NbHfB4 [P6/mmm, hexagonal] was studied in DFT (PBEsol), where its formation energy from the elements equals -0.9 eV atom⁻¹. Pt5Pd [P-6m2, hexagonal] was studied in LAK (remark: doubtful: it includes the strain energy of another functional's geometry), where its formation energy from the elements equals 0.0 eV atom⁻¹. Within DFT (PBE), Sn3C3Si2 [P3m1, trigonal] is found to have a formation energy from the elements of 0.6 eV atom⁻¹. Within SevenNet-l3i5 (machine-learned potential), ZrAl2PbO6 [P-3m1, trigonal] is found to have a formation energy from the elements of -2.5 eV atom⁻¹. α-InI3O9 was studied in DFT-LDA (remark: doubtful: it relaxed to a cell whose proportions differ from the given one's by over 8%), where its formation energy from the elements equals -0.6 eV atom⁻¹. ZnMgAsCl [P3m1, trigonal] was studied in PET-OMat-S (machine-learned potential), where its formation energy from the elements equals -0.6 eV atom⁻¹. Within r2SCAN+rVV10, Pt2Pd2GeSi3 [Pm, monoclinic] (remark: doubtful: it includes the strain energy of another functional's geometry) is found to have a formation energy from the elements of -0.6 eV atom⁻¹. Within SevenNet-0 (machine-learned potential), Al2CuNi [Cm, monoclinic] is found to have a formation energy from the elements of -0.4 eV atom⁻¹. Within DFT-LDA, pyrite-type CuS2 (started as Pbca) (remark: doubtful: it includes the strain energy of another functional's geometry) is found to have a formation energy from the elements of -0.3 eV atom⁻¹. Within SevenNet-l3i5+D3(BJ) (machine-learned potential), AlBiO4 [P3221] is found to have a formation energy from the elements of -1.5 eV atom⁻¹. Within r2SCAN meta-GGA, HfAl2PbO6 [P4/mmm, tetragonal] is found to have a formation energy from the elements of -2.8 eV atom⁻¹. Tl2CO [P3m1, trigonal] was studied in DFT-LDA (remark: doubtful: it includes the strain energy of another functional's geometry), where its formation energy from the elements equals 0.6 eV atom⁻¹. ReSTe [P63mc] was studied in MACE-MPA-0 (machine-learned potential) (remark: doubtful: it includes the strain energy of another functional's geometry), where its formation energy from the elements equals 0.0 eV atom⁻¹. Pb3SSeTe [Imm2, orthorhombic] was studied in PET-OMat-S (machine-learned potential), where its formation energy from the elements equals -0.5 eV atom⁻¹. Within DFT (PBEsol), HfTi2C3 [I4/mmm, tetragonal] is found to have a formation energy from the elements of -0.9 eV atom⁻¹. BAl2As2Sb [Cm, monoclinic] was studied in DFT (PBEsol), where its formation energy from the elements equals 0.0 eV atom⁻¹. Within r2SCAN meta-GGA, ReWS6 [P4/mmm, tetragonal] (remark: doubtful: it includes the strain energy of another functional's geometry) is found to have a formation energy from the elements of 0.2 eV atom⁻¹. Cs2IBr [Fm-3m, cubic] was studied in SevenNet-l3i5 (machine-learned potential), where its formation energy from the elements equals -1.7 eV atom⁻¹. Experiment gives TaN (phase not stated) a formation enthalpy of -58.2 kcal/mol (298 K). Within DFT (PBE), TaN [P63mc, hexagonal] (remark: doubtful: it includes the strain energy of another functional's geometry) is found to have a formation energy from the elements of -0.9 eV atom⁻¹. WTi3Si4 [Pmm2] was studied in DFT (PBEsol), where its formation energy from the elements equals -0.5 eV atom⁻¹. Pb3Se2Te [P-6m2] was studied in PET-MAD-S 1.6 (machine-learned potential), where its formation energy from the elements equals -0.5 eV atom⁻¹. W3Mo5N8 [P-3m1] was studied in DFT (PBE) (remark: doubtful: the cells may differ in a second way, such as a distortion that only some of them made, so their differences needn't come from the stated change), where its formation energy from the elements equals -0.3 eV atom⁻¹. Within AM05, HfSi5N8 [Pm, monoclinic] (remark: doubtful: it includes the strain energy of another functional's geometry) is found to have a formation energy from the elements of -1.2 eV atom⁻¹. Within PET-OMAD-S (machine-learned potential), AlGaSb2 [F-43m, cubic] is found to have a formation energy from the elements of -0.1 eV atom⁻¹.